Crystal & Symmetry & Case & Theory & Result & experiment \\
\hline
RuNiGe2 & P4/mmm & +3% biaxial strain in the (001) plane, other dimensions held & WC & DOS within ~0.2 eV of E$_{F}$ 0.673 states/eV per atom & - \\
HfSi$_{5}$N$_{8}$ & I-4 & ε_[001] = -1.6%, uniaxial & GFN1-xTB (tight binding) & volume 11 Å3/atom & - \\
Ga$_{2}$Al$_{2}$SnO$_{8}$ & C2/m & +1% equibiaxial strain in (100) & DFT (r2SCAN) & maximum first-shell bond length around gallium 2.088 Å; out-of-plane strain ε$_{⊥}$ for the (100) orientation -1.131 % & - \\
SnSiO$_{4}$ & Cmmm & -0.5% equibiaxial strain in (010) & HSE06@PBE & calculated energy band gap 4.2 eV & - \\
Ti$_{2}$InCN$_{2}$ & Cm & - & DFT-PBE & volume 11 Å3/atom & - \\
silicon carbide & P6$_{3}$mc & -0.8% equibiaxial strain in (0001) & GFN1-xTB (tight binding) & E(ε) − E(0) 2.244 meV atom⁻¹; average in-plane stress (tensile positive) -4.040 GPa & - \\
MgCdZn$_{2}$O$_{4}$ & Pm & ε_[010] = +2.4%, uniaxial & DFT-PBE & unit-cell parameter a 5.404 Å; lattice parameter b 3.441 Å; unit-cell parameter c 5.811 Å; ρ$_{calc}$ 5.094 g cm⁻³; average nearest-neighbour interatomic distance 2.023 Å; minimum first-shell distance around Mg 1.967 Å & - \\
hcp copper & - & at 4.5 GPa & DFT (r2SCAN) & unit-cell parameter a 2.512 Å; unit-cell parameter c 4.098 Å; ρ$_{calc}$ 9.425 g cm⁻³; average nearest-neighbour interatomic distance 2.510 Å; Cu-site bond length averaged over the 12 nearest neighbours 2.511 Å & Cu (Fm-3m) at ambient pressure: density = 8.92 g/cm³ (annealed) \\